compound; space group; functional; remark; magnetic moment per atom [μ_B/atom]
Mn₃Na₂O₇; P1̄; DFT-r2SCAN; -; 0.00
Pt₄RbO₈; R3̄m; DFT-HSE06; the magnetic order is undecided; 0.08
FeBi₂NaO₆; P2₁; r2SCAN+U; -; 0.00
AlSi₃C₃N; Pm; SCAN; -; 0.00